Computed values

| Formula | Symmetry | experiment | Method | Formation energy from the elements [eV atom⁻¹] |
|---|---|---|---|---|
| L-SbOF | Pnma | - | r2SCAN+rVV10 | -1.91 |
| pyrochlore Pt$_2$Y$_2$O$_7$ | - | - | r²SCAN | -2.25 |
| CaTa2O6 | Pmc21 | - | GGA-PBEsol | -3.06 |
| rhombohedral BaCN$_2$ | R$\bar{3}$m, rhombohedral | BaCN2 (phase not stated): formation enthalpy -63.6 kcal/mol (298 K) | r2SCAN+rVV10 | -0.95 |
| monoclinic RhI$_2$Cl | C2/m, monoclinic | - | r2SCAN+rVV10 | -0.54 |
| trigonal SnZnS$_2$ | P3m1, trigonal | - | r2SCAN+rVV10 | -0.63 |
| cubic Ni$_4$ThGe$_{12}$ | Im$\bar{3}$, cubic | - | r²SCAN | -0.18 |
| KCdSb | Pnma | - | r2SCAN+rVV10 | -0.52 |
| cubic YRbCs$_2$F$_6$ | Fm$\bar{3}$m, cubic | - | HSE | -3.44 |
| hexagonal Th$_2$CuAsN$_2$ | P6$_3$/mmc, hexagonal | - | r²SCAN | -1.56 |
| orthorhombic CuAsTe | Pnma, orthorhombic | - | r²SCAN | -0.07 |
| hexagonal Ir$_2$La$_2$Br | P$\bar{6}$m2, hexagonal | - | r2SCAN+rVV10 | -1.18 |